Simulation summary

Compound & Space group & Method & Result \\
\hline
cubic Cu1 In1 Ni1 Ti1 & F-43m, cubic & r2SCAN & unscreened plasma energy of the conduction electrons 3.23 eV; lowest plasmon excitation energy 13.80 eV; threshold photon energy ħω_ib for interband absorption 0.33 eV; solar absorptance of an opaque sample 49 %; VLT (10 nm film) 28 %; average interband ε₂ between 800 and 2500 nm 33 \\
monoclinic C12H12CoS & C2, monoclinic & r2SCAN+rVV10 & stiffness matrix element C44 3.5 GPa; stiffness matrix element C55 1.6 GPa; stiffness matrix element C66 5.5 GPa; stiffness matrix element C15 -0.8 GPa; stiffness matrix element C25 0.6 GPa; stiffness matrix element C35 2.0 GPa \\
Mg4NiGa & I4/mcm & r2SCAN & colour parameter L* 85; colour parameter a* 3; colour coordinate b* 0.00; CIE 1976 a,b chroma 3 \\
Sr3UO6 & P21/c & r2SCAN shifted to the HSE06 gap + SOC & static index of refraction (electronic only) 1.89; ε_∞ 3.57; RI at 589 nm 1.93; static electronic birefringence 0.024; birefringence Δn at 589 nm 0.025; Abbe value 35 \\
tetragonal Br6 Cs2 Hg1 Se1 & I4/mmm, tetragonal & r2SCAN+rVV10 & occupied Br 4p band centre relative to the VBM -2.46 eV \\
orthorhombic Mo1 V1 W1 & Amm2, orthorhombic & r2SCAN & orbital-resolved DOS at E_F for V 3d (eV⁻¹ per V atom) 0.47; orbital-resolved DOS at E_F for W 5d (eV⁻¹ per W atom) 0.23; orbital-resolved DOS at E_F for Mo 4d (eV⁻¹ per Mo atom) 0.27 \\
A-site-ordered perovskite PrCu3Mn4O12 & - & r2SCAN+U & real part of the dielectric function at 633 nm 5.7; dielectric loss factor ε″ at 633 nm wavelength 3.3 \\
Y2Te2S & Ibam & r2SCAN+rVV10 & formation energy per atom -1.9 eV atom⁻¹ \\